DFT results

Formula & Symmetry & System & Theory & Result \\
\hline
Cs2KSbBr6 & Fm-3m & - & r²SCAN & volume 41 Å³/atom \\
B1 titanium carbide & - & type: zinc blende & the relaxation of a second structure type (r2SCAN) & change of volume to the zinc-blende form 29.6 %; calculated change of the functional's gap to the zinc-blende form 0.70 eV \\
tetragonal Ba2CaSbO5F & I4mm, no. 107 & (101) surface plane & r²SCAN & surface energy 1.0 J/m2 \\
zinc-blende beryllium sulfide & - & - & r2SCAN+rVV10 & net magnetic moment 0.0 μB/atom \\